Calculated properties

| Formula | Space group | System | experiment | Method | Result |
|---|---|---|---|---|---|
| triclinic Al2AsSb | P1 | Si(As) defect (site 3 of 3), 1 in 6 | - | PET-OMat-S (machine-learned potential) | substitution energy 1.46 eV |
| Sn2CGe | R3m | (11-20) surface, 3.9 Å film | - | DFT (PBEsol) | calculated band gap 0.51 eV |
| triclinic Bi3SbSTe5 | P1 | neutral V(Bi) defect (site 2 of 3), 30-atom cell | - | PBE+D3(BJ) | mean outward shift of the defect site's first shell of neighbours -0.062 Å; largest shift of a host atom 0.368 Å |
| triclinic MoWB8 | P-1 | - | - | PW91 | density of states within about 0.4 eV of the Fermi level 0.102 states/eV per atom |
| (100)-oriented orthorhombic TiMoN surface | Imma | 8.3 Å film | - | r2SCAN meta-GGA | density of states within about 0.2 eV of the Fermi level 0.596 states/eV per atom |
| (010)-oriented orthorhombic AgBiS surface | Pnma | 6.6 Å film | - | DFT (PBE) | mean distance to the nearest neighbour 2.474 Å; distance between the film's outermost nuclei 4.640 Å; shortest distance between two atoms 2.379 Å |
| W4Ge3Si5 | Amm2 | - | - | rev-vdW-DF2 | density of states within about 0.4 eV of the Fermi level 0.202 states/eV per atom |
| orthorhombic VRuNb2O8 | Immm | - | - | MACE-MPA-0 (machine-learned potential) | highest zone-centre vibration of the computed cell 673.0 cm⁻¹; energy of mixing from RuNbO4 and VNbO4 in the Cmmm structure -2.659 meV/atom |
| cubic SiGe7 | P-43m | - | - | GFN1-xTB (tight binding) | transverse speed of sound in a polycrystal 2.727 km/s; elastic Debye temperature 313.6 K |
| (100)-oriented t-hafnium(IV) oxide surface | - | 5.4 Å film | HfO2 (phase not stated): electron affinity = 2.5 eV | DFT (PBEsol) | electron affinity 2.28 eV |
| TiVO4 | I-4m2 | (100) surface, 7.5 Å film | - | DFT (PBEsol) | work function 4.74 eV |
| orthorhombic titanium monosilicide | Cmmm | In(Si) defect, under +0.8% of biaxial strain in the (010) plane, 1 in 16 | - | DFT (PBEsol) | lattice constant a 3.660 Å; lattice constant b 4.135 Å; lattice constant c 3.816 Å; mean distance from the doped site to its 12 nearest neighbours 2.807 Å; change in volume per atom 1.529 % |